First-principles data

Calculations on 3C-SiC (F-43m) with Mg on 1.56% of the C sites (7.6×10²⁰ cm⁻³) (periodic array of neutral dopants, at the undoped r2SCAN lattice, site symmetry 3m, no spin-orbit coupling) with HSE06 on r²SCAN geometries (remark: not checked against measurements; another form is close in energy, and other methods may prefer it) yield a shift on doping of the lowest level into which the conduction band edge splits of -0.008 eV, a spectral weight of the lowest level into which the conduction band edge splits of 61 %, a shift on doping of the second-lowest level into which the conduction band edge splits of 0.033 eV and a spectral weight of the second-lowest level into which the conduction band edge splits of 32 %.
With LAK on r²SCAN geometries, we obtain for 4H-SiC:O (P63mc, 1.56% of Si sites, [O] = 7.6×10²⁰ cm⁻³) (neutral periodic dopants at a hexagonal site (4 C neighbours), undoped r2SCAN lattice, m site symmetry, no spin-orbit) (remark: not checked against measurements; another form is close in energy, and other methods may prefer it) a shift on doping of the lowest level into which the conduction band edge splits (minority spin) of -0.013 eV, a spectral weight of the lowest level into which the conduction band edge splits (minority spin) of 26 %, a shift on doping of the second-lowest level into which the conduction band edge splits (minority spin) of 0.076 eV and a spectral weight of the second-lowest level into which the conduction band edge splits (minority spin) of 54 %.
With LAK on r²SCAN+rVV10 geometries, we obtain for HfS2 (P-3m1) with Ta on 2.08% of the Hf sites (3.1×10²⁰ cm⁻³) (bulk layered crystal, periodic array of neutral dopants, at the undoped r2SCAN+rVV10 lattice, no spin-orbit coupling) (remark: not checked against measurements; its carriers are neither clearly free nor bound; the conduction band edge is ill-defined) a shift on doping of the lowest level into which the conduction band edge splits (majority spin) of -0.204 eV, a spectral weight of the lowest level into which the conduction band edge splits (majority spin) of 37 %, a shift on doping of the second-lowest level into which the conduction band edge splits (majority spin) of 0.043 eV and a spectral weight of the second-lowest level into which the conduction band edge splits (majority spin) of 56 %.
Calculations on C-doped BAs (F-43m, 6.25% of B sites substituted, 2.3×10²¹ cm⁻³) (periodically doped with neutral impurities, r2SCAN cell parameters from before doping, excluding SOC) with LAK on r²SCAN geometries (remark: not checked against measurements) yield a shift on doping of the lowest level into which the conduction band edge splits of -0.233 eV, a spectral weight of the lowest level into which the conduction band edge splits of 84 %, a shift on doping of the second-lowest level into which the conduction band edge splits of 0.616 eV and a spectral weight of the second-lowest level into which the conduction band edge splits of 14 %.
With r²SCAN, we obtain for AlAs (F-43m) with O on 6.25% of the As sites (1.4×10²¹ cm⁻³) (periodic array of neutral dopants, at the undoped r2SCAN lattice, site symmetry 3m, no spin-orbit coupling) (remark: not checked against measurements) a shift on doping of the lowest level into which the conduction band edge splits (minority spin) of -0.661 eV, a spectral weight of the lowest level into which the conduction band edge splits (minority spin) of 10 %, a shift on doping of the second-lowest level into which the conduction band edge splits (minority spin) of 0.029 eV, a spectral weight of the second-lowest level into which the conduction band edge splits (minority spin) of 64 %, a shift on doping of the third-lowest level into which the conduction band edge splits (minority spin) of 0.417 eV and a spectral weight of the third-lowest level into which the conduction band edge splits (minority spin) of 21 %.
Calculations on Zn-doped Ge (Fd-3m, 6.8×10²⁰ cm⁻³, 1.56 at.% substitutional Zn) (non-SOC calculation, ordered array of neutral impurities, host at its undoped r2SCAN lattice constants, conduction band edge defined at L) with LAK on r²SCAN geometries (remark: not checked against measurements) yield a shift on doping of the lowest level into which the conduction band edge splits of 0.058 eV, a spectral weight of the lowest level into which the conduction band edge splits of 84 %, a shift on doping of the second-lowest level into which the conduction band edge splits of 0.275 eV and a spectral weight of the second-lowest level into which the conduction band edge splits of 11 %.
With r²SCAN, we obtain for Si (Fd-3m) with Se on 3.12% of the Si sites (1.5×10²¹ cm⁻³) (periodic array of neutral dopants, at the undoped r2SCAN lattice, no spin-orbit coupling) (remark: not checked against measurements; its carriers are neither clearly free nor bound; the conduction band edge is ill-defined) a shift on doping of the lowest level into which the conduction band edge splits of -0.349 eV, a spectral weight of the lowest level into which the conduction band edge splits of 62 %, a shift on doping of the second-lowest level into which the conduction band edge splits of 0.227 eV and a spectral weight of the second-lowest level into which the conduction band edge splits of 33 %.
With r²SCAN, we obtain for nitrogen-doped InP (F-43m) with a dopant concentration of 3.1×10²⁰ atoms/cm³ (1.56% of the phosphorus replaced) (neutral dopants in a periodic supercell, lattice constants fixed at the undoped r2SCAN+rVV10 values, without SOC) (remark: not checked against measurements) a shift on doping of the lowest level into which the conduction band edge splits of -0.280 eV, a spectral weight of the lowest level into which the conduction band edge splits of 69 %, a shift on doping of the second-lowest level into which the conduction band edge splits of 0.396 eV and a spectral weight of the second-lowest level into which the conduction band edge splits of 29 %.
Calculations on Te-doped GaP (F-43m, 6.25% of P sites substituted, 1.5×10²¹ cm⁻³) (periodically doped with neutral impurities, r2SCAN cell parameters from before doping, excluding SOC) with TASK on r²SCAN geometries (remark: not checked against measurements) yield a shift on doping of the lowest level into which the conduction band edge splits of -0.204 eV, a spectral weight of the lowest level into which the conduction band edge splits of 81 %, a shift on doping of the second-lowest level into which the conduction band edge splits of 0.173 eV and a spectral weight of the second-lowest level into which the conduction band edge splits of 11 %.
With HSE06 on r²SCAN geometries, we obtain for wurtzite CdS (P63mc) with In on 6.25% of the Cd sites (1.2×10²¹ cm⁻³) (periodic array of neutral dopants, at the undoped r2SCAN+rVV10 lattice, no spin-orbit coupling) (remark: not checked against measurements) a shift on doping of the lowest level into which the conduction band edge splits (majority spin) of -0.451 eV, a spectral weight of the lowest level into which the conduction band edge splits (majority spin) of 84 %, a shift on doping of the second-lowest level into which the conduction band edge splits (majority spin) of 0.812 eV and a spectral weight of the second-lowest level into which the conduction band edge splits (majority spin) of 15 %.
With HSE06 on r²SCAN geometries, we obtain for the P63mc phase of GaN incorporating 2.7×10²¹ Sn atoms per cm³ in place of 6.25% of its N atoms (periodically doped with neutral impurities, r2SCAN cell parameters from before doping, excluding SOC) (remark: not checked against measurements) a shift on doping of the lowest level into which the conduction band edge splits (majority spin) of -0.124 eV, a spectral weight of the lowest level into which the conduction band edge splits (majority spin) of 74 %, a shift on doping of the second-lowest level into which the conduction band edge splits (majority spin) of 1.626 eV and a spectral weight of the second-lowest level into which the conduction band edge splits (majority spin) of 7 %.
Calculations on InAs (F-43m) with Pb on 1.56% of the In sites (2.8×10²⁰ cm⁻³) (periodic array of neutral dopants, at the undoped r2SCAN+rVV10 lattice, no spin-orbit coupling) with LAK on r²SCAN geometries (remark: not checked against measurements; dopant states pin the Fermi level, so the carrier count is an estimate) yield a shift on doping of the lowest level into which the conduction band edge splits (majority spin) of -0.191 eV, a spectral weight of the lowest level into which the conduction band edge splits (majority spin) of 69 %, a shift on doping of the second-lowest level into which the conduction band edge splits (majority spin) of 0.293 eV and a spectral weight of the second-lowest level into which the conduction band edge splits (majority spin) of 30 %.
Calculations on InGaZnO<sub>4</sub> (R3m) containing 1.4×10²¹ cm⁻³ of Te_In defects (11.1% of In sites) (non-SOC calculation, crystal with distinct Ga and Zn layers, ordered array of charge-neutral dopants, local symmetry C<sub>s</sub>, undoped lattice constants from r2SCAN) with LAK on r²SCAN geometries (remark: not checked against measurements; another form is close in energy, and other methods may prefer it) yield a shift on doping of the lowest level into which the conduction band edge splits of -1.490 eV, a spectral weight of the lowest level into which the conduction band edge splits of 25 %, a shift on doping of the second-lowest level into which the conduction band edge splits of 0.334 eV and a spectral weight of the second-lowest level into which the conduction band edge splits of 71 %.
With HSE06 on r²SCAN geometries, we obtain for S-doped SiGe (F-43m, 6.25% of Ge sites substituted, 1.5×10²¹ cm⁻³) (chemically ordered alloy, periodic neutral impurities, r2SCAN lattice of the undoped host, spin-orbit coupling neglected) (remark: not checked against measurements; its carriers are neither clearly free nor bound; the conduction band edge is ill-defined) a shift on doping of the lowest level into which the conduction band edge splits of -0.441 eV, a spectral weight of the lowest level into which the conduction band edge splits of 57 %, a shift on doping of the second-lowest level into which the conduction band edge splits of 0.219 eV and a spectral weight of the second-lowest level into which the conduction band edge splits of 36 %.